Task: estimate the LAK result for zirconium trichloride (space group P63/mcm, hexagonal) (remark: in its own antiferromagnetic order).
Answer: magnetization M 0.00 μ_B/atom

Q: What does r2SCAN+rVV10 give for Cs9GaO4 (space group I4/mcm)?
A: The magnetization M is 0.00 μ_B/atom.

Task: estimate the r2SCAN+rVV10 result for RbNpH2Cl8 (space group P-1, triclinic).
Answer: magnetization M 0.00 μ_B/atom

Q: What does r2SCAN+rVV10 give for BiFeO (space group P2/c, monoclinic)?
A: The magnetization M is 0.00 μ_B/atom.